{"formula": "K3LuV2O8", "sg": "P21/m", "xc": "r2SCAN shifted to the HSE06 gap", "RI at 589 nm (along b)": 1.87, "index of refraction at 589 nm along a principal axis tilted 43° from a": 1.88, "principal index of refraction at λ = 589 nm with vibration direction 45° from c": 1.90}
{"formula": "vacancy-ordered double perovskite rubidium hexachlorotitanate", "sg": "Fm-3m, cubic", "xc": "r2SCAN+rVV10", "electron effective mass for density of states calculations [mₑ]": 9.1, "effective density of states at the conduction band edge at 300 K [per cm³]": 6.9e+20, "spacing of the two lowest CBs [eV]": 0.00, "effective mass of holes [mₑ]": 2.0, "hole density-of-states effective mass [mₑ]": 7.5, "hole effective density of states (Nv) at 300 K [per cm³]": 5.1e+20}